Calculated properties

## beta-Si3N4 (P63/m), Mg on Si's site next to a vacancy of N, charge -1, Cs symmetry
RPBE at r²SCAN's lattice results
mean distance from Mg to 3 N neighbours (for the defect's Mg): 1.948 Å